Simulation summary

1. CoSi₂ (Fm3̄m), cleavage along a (111) plane doped with W at Co sites, fluorite prototype, 2.05 W/nm² or 1 per 4 primitive cells in the plane, uncharged cell, cleavage between planes with d = 1.53 Å, Si outermost on both fracture surfaces: r²SCAN unrelaxed W_sep at large separation 3.369 J/m^2
2. HfO2 (Pca21), Mg on Hf's site next to Si on Hf's site, charge -3, spin 1/2, about C1 symmetry, nucleus: Mg with 6 O at 2.11 to 2.27 Å, part of the defect, 3.19 Å from the atom with the most spin: HSE (remark: the electron may be partly the host's own; the sign means little, as η is near 1) CQ(²⁵Mg) 4.41 MHz, quadrupolar asymmetry parameter ηQ 0.95
3. h-BN, defect pair of Mg substituting for B and Mg substituting for B (MgB–MgB), at the measured lattice, charge -1, spin 1/2, about C1 symmetry, nucleus: B with 3 N at 1.38 to 1.46 Å, 1.38 Å from the atom with the most spin: PBEsol on HSE06 geometries (remark: this charge is never the stable one) ¹¹B Fermi contact term A_iso -20.0 MHz, axial part b of the boron-11 hyperfine tensor (where A∥ = a + 2b) 4.34 MHz, ¹¹B nuclear quadrupole coupling eQV_zz/h 3.32 MHz, Voronoi spin population of the atom -0.001 electrons
4. tetragonal BaTiO₃, Pd substituting for Ba (PdBa), using elemental reference phases for the atomic chemical potentials: rev-vdW-DF2 with HSE06 band edges (remark: the perfect host is probably unstable at 0 K; not checked against measurements) defect formation enthalpy with the Fermi energy at midgap 7.38 eV, preferred defect charge q with the electron chemical potential at mid-gap 0.00 e
5. ZnO (hexagonal, P63mc) with 6.25% Tl occupancy on the Zn site (2.6×10²¹ cm⁻³), non-SOC calculation, ordered array of neutral impurities, host at its undoped r2SCAN lattice constants: LAK on r²SCAN geometries (remark: not checked against measurements) shift of the lowest split CBM level upon doping -0.736 eV, spectral weight (split conduction band edge, lowest level) 78 %, change in energy on doping of the second-lowest level arising from the conduction band edge splitting 1.487 eV, unfolded spectral weight of the second-lowest component of the split conduction band minimum 19 %
6. gaseous SbBr2(NH2), name: amidodibromoantimony: G0W0@ωB97X-D3(BJ)//ωB97X-D3(BJ) (remark: not checked against measurements) EB of occupied level 2 (numbered from the HOMO, degenerate levels grouped) 10.2 eV, EB of occupied level 3 (numbered from the HOMO, degenerate levels grouped) 10.4 eV, EB of occupied level 4 (numbered from the HOMO, degenerate levels grouped) 10.9 eV, EB of occupied level 5 (numbered from the HOMO, degenerate levels grouped) 11.2 eV, EB of occupied level 6 (numbered from the HOMO, degenerate levels grouped) 11.8 eV, EB of occupied level 7 (numbered from the HOMO, degenerate levels grouped) 12.7 eV
7. a shorted capacitor of polar (Pca21) Hf0.5Zr0.5O2 (001) between W(110) electrodes, 8 cation planes thick, ordered alloy, bcc W strained to fit the film, abrupt single-domain model, polarization counted from cubic fluorite, with Mo in place of all the outermost cations and 1 O added for each outermost cation at its top interface, polarized away from the top interface, at the interface that the polarization points toward: r²SCAN+rVV10 (remark: not checked against measurements) areal density of O(film)–W(electrode) contacts 8.8 per nm², shortest distance from a film oxygen atom to an electrode tungsten atom 2.01 Å, mean contact distance between the film's oxygen and the electrode's tungsten atoms 2.08 Å, areal density of Zr(film)–W(electrode) contacts 15.1 per nm², shortest distance from a film zirconium atom to an electrode tungsten atom 2.83 Å, mean contact distance between the film's zirconium and the electrode's tungsten atoms 3.27 Å
8. reaction TiCpCl3(g) + 4/3 NH3(g) → TiN(s) + CpH(g) + 1/6 N2(g) + 3 HCl(g): RPBE//rev-vdW-DF2 (remark: this method missed its lab check, putting depositions too far uphill) reaction energy (electronic) 2.44 eV, reaction Gibbs energy at 200 °C with all gaseous species at partial pressures of 1 bar 1.00 eV, reaction Gibbs energy at 300 °C with all gaseous species at partial pressures of 1 bar 0.77 eV, reaction Gibbs energy at 400 °C with all gaseous species at partial pressures of 1 bar 0.55 eV
9. OH/H-terminated AlN(101̄0) (one OH on each surface Al, one H on each surface N), band of the bend of OH bonded to Al (mixed with the Al-O stretch of OH bonded to Al; 3 modes per cell) at the reacting site before the step O-H* + SiMe3(NMe2) → O-SiMe3* + HNMe2, 0.9 nm² supercell: r²SCAN+rVV10 (remark: not checked against measurements) IIR per cell (E ⊥ surface) 23 km/mol
10. monoclinic ZrO₂, defect pair of Cl substituting for O and Al substituting for Zr (ClO–AlZr), charge -1, spin 1/2, on the O site with 3 Zr at a mean 2.09 Å, about C1 symmetry, nucleus: Al with 5 O at 1.82 to 2.03 Å and 1 Cl at 2.33 Å, part of the defect, 4.64 Å from the atom with the most spin: DD-PBE0 on HSE06 geometries (remark: the isotropic part lacks core polarization) isotropic hyperfine parameter a for ²⁷Al -0.28 MHz, b(²⁷Al) = (A∥ − A_iso)/2 0.07 MHz
11. gas-phase formation of In(C₂H₅)₂F and Zn(C₂H₅)F from In(C₂H₅)F₂ and Zn(C₂H₅)₂ via ligand exchange: ωB97M-V//ωB97X-D3(BJ) κ_Eckart (highest TS, 100 °C) 1, κ_Eckart (highest TS, 200 °C) 1, κ_Eckart (highest TS, 300 °C) 1, κ_Eckart (highest TS, 400 °C) 1
12. a-In–Ga–Zn–O with cation ratio In:Ga:Zn = 1:2:1, In atom (bonded to 6 O; 2.25 Å from the defect) at an O vacancy with one H 3.9 Å away (charge -1; as H on metal; the missing O was bonded to 1 In, 2 Ga and 1 Zn; the metals nearest to the vacant site are Ga at 1.8 Å, In at 2.0 Å, In at 2.2 Å, Zn at 2.5 Å and In at 3.2 Å): LAK on r²SCAN geometries (remark: such values missed their lab check, which had only other elements; a learned potential made the glass; the structure isn't a minimum in HSE06; metals trap two of the electrons, and in HSE06 such forms are almost never as stable as charge +1) ¹¹⁵In C_Q -131 MHz
13. Al(CH₃)₂I adsorbed on Al/Cu-terminated η2-CuAl(001) (axes b < c < a): rev-vdW-DF2 (remark: this method missed its lab check) adsorbate binding energy (negative = attractive) -1.74 eV, reaction energy to form it from solid aluminum and gaseous CH₄, HI and H₂ -1.47 eV
14. α-cristobalite SiO2(101) with 4.9 single silanols per nm², band of the bend of OH bonded to Si (mixed with the Si-O stretch of OH bonded to Si; motion of the slab's own bonds; the higher in wavenumber of 2 such; 2 modes per cell) at the reacting site before the step O-SiMe3* + AlMe3 → O-AlMe2* + SiMe4 (earlier: SiMe3(NMe2) binds at O-H and loses NMe2 as HNMe2), 1.6 nm² cell: GGA-PBEsol (remark: not checked against measurements; rough, from few k-points) per-cell infrared absorption intensity summed over x and y in the surface plane 230 km/mol
15. a shorted capacitor of tetragonal (P4mm) BaTiO3 (001) between Pt(001) electrodes, 17 cation planes thick, ending in TiO2, fcc Pt strained to fit the film, abrupt single-domain model, with Nb in place of all the outermost cations at its top interface, polarized toward the top interface: r²SCAN+rVV10 (remark: not checked against measurements) fraction of the bulk out-of-plane polarization retained at the center of the film 106 %
16. H-covered Nb(110) at a coverage of 1.1 H atoms/nm², starting from the clean surface, surface unit cell of 0.92 nm²: r²SCAN+rVV10 (remark: from a provisional projection) ⟨ICOHP⟩ of intact Nb–Nb back bonds, before modification, surface Nb sites taking up 1 added H -2.13 eV, back-bond strength as mean ICOHP after modification, intact Nb–Nb bonds of surface Nb bonded to 1 added H -2.02 eV
17. WC (P6̄m2), freestanding 0.71-nm-thick (0001)-oriented thin film, 5 atomic layers thick, W-terminated top and bottom, top side covered with 6.8 ordered O adatoms per nm²: r²SCAN vertical distance of oxygen above the slab's uppermost atom 1.20 Å, minimum distance between adsorbed O and its nearest W neighbor 2.04 Å
18. beta-Ga₂O₃ (C2/m), P substituting for O (PO), at the O site with 3 Ga neighbors (average distance 1.91 Å), spin moment 1 μB in the 0 charge state and 0 μB in the -1 charge state: r²SCAN + one-dimensional multiphonon theory with HSE06 coupling (remark: one charge is never the lowest (negative U); depends on where the coupling is taken; such values missed their lab check badly, and real capture can be far faster) direct nonradiative multiphonon electron capture cross section at T = 300 K, initial charge state 0 3.4e-15 cm²
19. CH₂ on PF₃-precovered Ir(111) (2.9 PF₃/nm²), 1.03 nm² surface supercell: rev-vdW-DF2 (remark: an adsorbed state may be short-lived) smallest bond length between C of the adsorbate and Ir of the surface 2.07 Å, intra-adsorbate C–H bond length 1.10 Å
20. Re_4/CH₃–Si(111) (one CH₃ on each top-layer Si atom), most favorable adsorption geometry found, cluster unreacted with the surface: rev-vdW-DF2 (remark: the same calculation in r2SCAN+rVV10 missed its lab check; may include a change of the surface itself) E_form per atom (vs. bulk metal) 4.45 eV, Eb/n relative to isolated gas-phase atoms (positive = bound) 3.64 eV
21. SiH₄* → SiH₃* + H* on CoSi(100) (Co/Si-terminated) with 0.6 nm⁻² of preadsorbed 1,4-diisopropyl-1,4-diazabutadiene, 1.56 nm² cell, iPr-dad: 1,4-diisopropyl-1,4-diazabutadiene: harmonic transition-state theory on r²SCAN+rVV10//rev-vdW-DF2 (remark: the same calculation in rev-vdW-DF2 missed its lab check on clean surfaces' barriers; the saddle has no imaginary mode on a rigid slab; the energy of spin polarization is rev-vdW-DF2's; the saddle is mainly another motion than the bond's breaking; the slab's lower magnetic state isn't used) log10(reaction probability per collision from the gas) at 300 °C, site blocking by the layer ignored 0.0
22. indium gallium oxide (amorphous, 2 In per 1 Ga), O atom (bonded to 2 In and 1 Ga; 3.42 Å from the defect) at interstitial H (charge -1; as a hydroxyl; nearest metals In at 2.6 Å, In at 2.6 Å, In at 2.8 Å, In at 2.9 Å and In at 3.3 Å): HSE06 on r²SCAN geometries (remark: such values missed their lab check; a learned potential made the glass; metals trap two of the electrons, and in HSE06 such forms are almost never as stable as charge +1) C_Q (e²qQ/h) of ¹⁷O 6.13 MHz
23. TaN (P6̄m2), vacancy-assisted Sb migration, on the Ta sublattice, in a pair with one Ta vacancy: optB86b-vdW on r²SCAN geometries (remark: the same calculation in r2SCAN missed its lab check) activation energy of diffusion at a fixed vacancy concentration 3.22 eV
24. bulk diffusion of O in Al: GGA-PBEsol (remark: the same calculation in r2SCAN missed its lab check) ΔE_sub of O relative to the most stable O state there 0.69 eV, relative energy of interstitial O, referenced to the most stable O state there 0.00 eV